Compound  Space group  Case  Functional  Remark  Result
GeTe2  I-42d, no. 122  (110)-oriented surface, film thickness 12.4 Å  LDA  -  electron affinity (EA) 5.04 eV
MgCo4Ga3 intermetallic  R-3m, no. 166  (11-20)-oriented surface, film thickness 4.0 Å  HSE06  -  density of states N(E) averaged over approximately E_F ± 0.2 eV 0.241 states/eV per atom; near-E_F spin polarization 15.37 %; maximum site-projected spin moment 1.960 μ_B
UIrAl intermetallic  P-62m, no. 189  (10-10)-oriented surface, film thickness 17.7 Å  r²SCAN  -  density of states N(E) averaged over approximately E_F ± 0.2 eV 0.836 states/eV per atom; near-E_F spin polarization 27.12 %; maximum site-projected spin moment 2.501 μ_B
zirconium tantalum niobium nitride ZrTa2NbN4  P-6m2, no. 187  (11-20)-oriented surface, film thickness 7.5 Å  SevenNet-l3i5 (machine-learned potential)  -  E_surf 1.94 J/m^2
manganese gold sulfide Mn2AuS4  Fd-3m, no. 227  -  PBEsol+DMFT  -  largest lasting magnetic moment of any d shell in the paramagnetic regime 2.644 μ_B; max. instantaneous d moment 2.988 μ_B
Ge2Sb4STe7  Pm, no. 6  isolated sheet, 1L nanosheet  MS1  doubtful  ionization energy 5.55 eV
alpha-PbO2-type SnO2  Pbcn  Re substituting for Sn, 1 in 8  HSE06  doubtful: differences from other cells or methods may come from unequal k-meshes, smearings or other settings  maximum site-projected spin moment 1.795 μ_B
La2Cu4GeP3  P-4m2, no. 115  -  HSE06  -  density of states N(E) averaged over approximately E_F ± 0.4 eV 0.119 states/eV per atom